Simulation summary

Within harmonic transition-state theory on rev-vdW-DF2, MoF2* → MoF* + F* on the Si-terminated Mo3Si(110) surface (remark: this method missed its lab check on barriers) is found to have a log10 k_fwd (s⁻¹) at 200 °C of 11.7, a log10 k_fwd (s⁻¹) at 300 °C of 11.8, a log10 k_fwd (s⁻¹) at 400 °C of 11.9 and a base-10 logarithm of the per-site reverse rate constant in s⁻¹ at 300 °C and unit coverages of 7.5.